Simulation summary

Task: estimate the r²SCAN+rVV10 result for a slab model of the orthorhombic Pbcn ZrO2 (110) surface (free-standing, 4 cation layers) (Miller indices referred to a 5.0 × 5.6 × 5.2 Å cell, clean surface) (remark: not checked against measurements).
Answer: energy of the parent bulk crystal relative to the bulk monoclinic (P21/c) phase 142.5 meV per cation

Q: What does PBEsol on r²SCAN geometries give for an extra Bi atom in amorphous Ti42C17N41 (relaxed from the largest voids, mean over sites) (remark: not checked against measurements; a learned potential made the glass; the glass settled further at some sites)?
A: The dissolution energy relative to bulk Bi is 1.10 eV.

Task: estimate the harmonic transition-state theory on RPBE//rev-vdW-DF2 result for Co(CH2CHCH2)(CO)(a) → Co(CH2CHCH2)(a) + CO(a) on the cobalt (0001) surface.
Answer: lg(k_fwd/s⁻¹) at 200 °C 11.2, lg(k_fwd/s⁻¹) at 300 °C 11.5, lg(k_fwd/s⁻¹) at 400 °C 11.6 and log10 of the reverse rate constant in s⁻¹ at 300 °C, per site at unit coverages 11.8

Task: estimate the RPBE//r²SCAN+rVV10 result for the removal of one surface atom as Ir(g) on Ir(111) at zero adsorbate coverage (periodic surface cell, 0.76 nm² in area) (remark: not checked against measurements; an upper bound).
Answer: energy required for removal at the least strongly held site found, any ligands being taken from the surface 8.04 eV